Formula  Space group  System  Theory  Remark  Result
Cs2Ge2Se5  C2/c  (110) surface, ending in Cs over Se and 2 Se, from the bulk band edges  DFT-HSE06  -  ionization potential 4.75 eV
ZnSiAsP  No. 9  O replacing As (O(As))  DFT-HSE06  -  ε(+1/-1) − E_v 1.42 eV; E_c − ε(+1/-1) 0.39 eV
AuGeP  C2  (110) surface, ending in P over Au, from the bulk band edges  DFT-r2SCAN  -  electron affinity (EA) 4.91 eV
ordered Hg0.5Cd0.5O  No. 166  F replacing O (F(O)), in equilibrium with the phases into which the crystal would decompose  r2SCAN with HSE06 band edges  further charges may be stable  defect formation energy ΔH_D,q (q = +1, E_F = E_V) -0.41 eV; defect formation energy ΔH_D,q (q = 0, E_F = E_V) 1.21 eV
copper(II) hexafluorozirconate  No. 2  (010) face, F termination above 2 F, from the bulk band edges  DFT-HSE06  -  ionization potential 10.03 eV
Y2Rh3Pt  R-3m  (01-12) surface, ending in half a plane of Rh over Y  DFT-r2SCAN  -  specific surface energy 1.89 J m⁻²
Co3Ga2Al  P4/mmm  (110) surface, ending in Co3Ga2Al over Co3Ga2Al  DFT-r2SCAN  -  work function φ 4.89 eV
P-phase MoCu₂S₄  -  thulium substitutional on copper  r2SCAN+rVV10 with HSE06 band edges  further charges may be stable  zero-phonon line for electron capture in charge state +2 1.17 eV; structural relaxation energy after a defect of charge +2 captures an electron 0.13 eV; average phonon energy ⟨ħω⟩ for electron trapping at a defect of charge +2 31 meV; Huang–Rhys factor (lower bound) for electron capture in the +2 charge state 4.0; classical electron capture barrier ΔE_b (initial charge +2) 2.18 eV; vertical emission energy for radiative electron capture by the +2 state 1.05 eV